Simulation summary

crystal & method & shortest Ta-N distance (adsorbate Ta, surface N) [Å] & shortest tantalum-tantalum bond from adsorbate to surface [Å] & shortest C-Ta distance (adsorbate C, surface Ta) [Å] & shortest N-Ta distance (adsorbate N, surface Ta) [Å] & maximum C–C bond distance in the adsorbate [Å] & longest tantalum-nitrogen bond length in the adsorbate [Å] \\
\hline
Ta(CH3C(CH2)(CH3)N)(N(CH3)2)3 adsorbed on N-terminated ε-TaN(10-11) & rev-vdW-DF2 & 2.01 & 3.10 & 2.20 & 2.24 & 1.55 & 2.45 \\